r2SCAN+rVV10 predicts that a V3Si(100) [Pm-3n]/BaTe2(112) [I4/mcm] junction has a shortest interatomic distance across the interface of 2.68 Å and an interface dipole of 0.375 eV.

r2SCAN+rVV10 predicts that a MgAu(111) [Pm-3m]/CaI2(0001) [P-3m1] junction has a shortest interatomic distance across the interface of 3.42 Å and an interface dipole of 0.555 eV.